Simulation summary

HSE06 predicts that Pt replacing Hf in HfZrO₄ (HZO) (Pc) (polar orthorhombic phase, Hf and Zr in alternate (001) planes, charge +1, spin 1/2, about C1 symmetry, nucleus: Pt with 6 O at 1.92 to 2.06 Å, part of the defect, 1.92 Å from the atom with the most spin) has a Voronoi spin population of the atom of 0.276 electrons and an atomic d spin population ρ_d (PAW sphere) of 0.271 electrons. PBEsol on HSE06 geometries gives substitutional Mg next to a lattice vacancy in C (carbon) (Fd-3m) (defect charge +1, spin quantum number 3/2, local symmetry approx. C2h) (remark: a state with opposed spins is lower; the ground state is unsure; not a gapped ground state in this method) a sum of C atomic spin populations of 2.84 electrons and a sum of Mg atomic spin populations of 0.16 electrons. DD-PBE0 on HSE06 geometries gives O replacing As next to Se replacing As in zinc-blende gallium arsenide (F-43m) (charge +1, spin 1/2, about Cs symmetry, nucleus: As with 4 Ga at 2.45 to 2.47 Å, 10.24 Å from the atom with the most spin) (remark: this charge is never the stable one; rough, as it's sensitive to the k-mesh) an eQV_zz/h at the ⁷⁵As nucleus of -9.75 MHz. r2SCAN on r2SCAN+rVV10 geometries gives one He atom in In₂O₃ in the amorphous state (at the minimum-energy site of one simulation cell, centre 2.41 Å from the closest atom of the guest-free glass, closest contact He···O = 2.50 Å) (remark: not checked against measurements; a learned potential made the glass) a solution energy (relative to the free gas, negative if bound) of 0.25 eV. PBEsol on HSE06 geometries gives Sb replacing N in wurtzite aluminum nitride (P6₃mc) (charge +1, spin 1/2, about C3v symmetry, nucleus: Al with 4 N at 1.88 to 1.90 Å, 3.56 Å from the atom with the most spin, mean of 6 alike) (remark: the isotropic part lacks core polarization) an a_iso(²⁷Al) of -2.09 MHz and an axial part b of the aluminum-27 hyperfine interaction (A∥ = A_iso + 2b) of 0.26 MHz. HSE06 ΔSCF on r2SCAN+rVV10 geometries gives a Cl atom (in ClH2Si; bonded to Si; accepting an H bond from N) of the adsorbed product of the step N-H* + SiH2Cl2 → N-SiH2Cl* + HCl on NH₂/H-terminated Si(100)-(2×1) (one of each per dimer, all NH₂ on the same side of the dimer row) (surface coverage 0.85 nm⁻²) (remark: not checked against measurements; the product may have lower forms) a Cl 2p3/2 core-electron binding energy shift (ΔCEBE) relative to Cl bound to Si in an isolated SiH₂Cl₂ molecule of -2.23 eV. LAK on r2SCAN geometries predicts that an O atom (bonded to 1 In and 2 Ga; 2.62 Å from the defect) at an O vacancy with one H 2.9 Å away (charge -1; as H on metal; the missing O was bonded to 1 In, 1 Ga and 2 Zn; the metals nearest to the vacant site are Ga at 1.7 Å, In at 1.9 Å, Zn at 2.2 Å, Zn at 2.3 Å and In at 3.6 Å) in a-In–Ga–Zn–O with cation ratio In:Ga:Zn = 3:2:1 (remark: such values missed their lab check; a learned potential made the glass; it may ionize in a larger cell; metals trap two of the electrons, and in HSE06 such forms are almost never as stable as charge +1; the sign means little, as η is near 1) has a ¹⁷O quadrupolar coupling constant C_Q of -4.16 MHz. r2SCAN+rVV10 gives SiMe4 adsorbed on amorphous HfO2 with 6.7 F per nm² (molecular adsorption, coverage 0.84 nm⁻²) (remark: one small patch, and a learned potential made the glass; the surface is metastable, as it has a lower form) a shortest bond length between an C atom of the adsorbate and an Hf atom of the surface of 2.94 Å and a largest Si-C bond length change, adsorbed minus free molecule of 0.021 Å. r2SCAN+rVV10 predicts that the etch step (*O)SiF3 + ClF3(g) → *OClF2 + SiF4(g) (ClF3 breaking the last Si-O back bond; once the site has reacted with 2 HF) on single-silanol-terminated (101) surface of α-cristobalite SiO₂ with a hydroxyl density of 4.9 nm⁻² (1.63 nm² slab model) (remark: this method missed its lab check on barriers; a higher saddle may lie on the way; a lower path may exist; the saddle covers only a later part of the step; the saddle covers only part of the step) has a backward activation energy E_a,b (adsorbed products as reference) of 0.58 eV. HSE06 gives Tc replacing Ti in rutile titanium dioxide (P4₂/mnm) (charge +1, spin 1, about C2 symmetry, nucleus: O with 1 Tc at 1.90 Å and 2 Ti at 2.03 to 2.07 Å, 1.9 Å from the atom with the most spin, mean of 2 alike) an isotropic part of the ¹⁷O hyperfine tensor of 1.04 MHz, a ¹⁷O anisotropic hfi parameter (A∥ − a)/2 of -6.19 MHz, a ¹⁷O quadrupole coupling constant of -1.79 MHz, an asymmetry of the EFG tensor of 0.29, a Voronoi spin population of the atom of 0.035 electrons and a N_p↑ − N_p↓ in the atom's PAW sphere of 0.010 electrons. ωB97M-V//ωB97X-D3(BJ) predicts that the gas-phase dissociative ionization e⁻ + Pt(C2Me2)(CO)2 → Pt(C2Me2)(CO) + CO⁺ + 2 e⁻ (C2Me2: 2-butyne) (remark: not checked against measurements) has a thermochemical threshold at 0 K of 15.51 eV. transition-state theory with Eckart tunneling on r2SCAN-D4//ωB97X-D3(BJ) predicts that the oxidative addition reaction Pt(CH₂CHCH₂)₂ + HCl → PtH(CH₂CHCH₂)₂Cl in the gas phase (remark: the same calculation in ωB97M-V missed its lab check on rates; may be far slower at low pressure) has a log10 of the high-pressure-limit rate constant (cm³ molecule⁻¹ s⁻¹) at 100 °C of -22.1, a log10 of the high-pressure-limit rate constant (cm³ molecule⁻¹ s⁻¹) at 200 °C of -20.1, a log10 of the high-pressure-limit rate constant (cm³ molecule⁻¹ s⁻¹) at 300 °C of -18.8 and a log10 of the high-pressure-limit rate constant (cm³ molecule⁻¹ s⁻¹) at 400 °C of -17.9. harmonic transition-state theory on rev-vdW-DF2 predicts that CH₃OH* dissociation into CH₃* and OH* on the Al/Ru-terminated RuAl(110) surface (remark: this method missed its lab check on barriers; the path may rise further; only an estimate, as no saddle converged) has a log10 of the forward rate coefficient in s⁻¹ at 200 °C of 5.1, a log10 of the forward rate coefficient in s⁻¹ at 300 °C of 6.2, a log10 of the forward rate coefficient in s⁻¹ at 400 °C of 7.0, a log10 of the reverse rate constant in s⁻¹ at 300 °C, per site at unit coverages of -3.4 and a log10 of the fraction of gas-phase collisions with the surface that lead to reaction at 300 °C of -4.2. DD-PBE0 gives interstitial H in amorphous In-Sn-Zn oxide (In:Sn:Zn = 4:1:1) (mean over sites) (remark: a learned potential made the glass; not checked against measurements; some of its traps are shallow in r2SCAN, and may ionise in a larger cell) an energy of a hydroxyl group with two neighbouring trapped electrons, referenced to the hydride (net charge -1) of -0.54 eV. DD-PBE0 on HSE06 geometries gives Cl replacing C next to vanadium replacing Si in 4H-silicon carbide (P6₃mc) (4H polytype, charge +1, spin 3/2, on the quasi-cubic site of C and the quasi-cubic site of Si, about Cs symmetry, nucleus: Si with 4 C at 1.85 to 1.93 Å, 2.7 Å from the atom with the most spin, mean of 2 alike) (remark: the isotropic part lacks core polarization) a ²⁹Si isotropic hf coupling (A_xx + A_yy + A_zz)/3 of -12.6 MHz and an axial component b of the ²⁹Si hyperfine tensor (A∥ = a + 2b) of -0.56 MHz. RPBE//rev-vdW-DF2 predicts that the reaction CHOH* → COH* + H* on Si-terminated ZrSi2(021) (axes c < a < b) (remark: not checked against measurements) has a reaction energy E_rxn, non-interacting separate adsorbates of 0.01 eV.